YCo5 (Cmmm, No. 65) (element: Co) was studied in r2SCAN, where its principal EFG component V_zz at Co equals -5.48 10²¹ V/m², its EFG asymmetry parameter η at Co equals 0.48, its cobalt-59 NQCC equals 55.63 MHz and its highest ⁵⁹Co NQR frequency equals 11.64 MHz.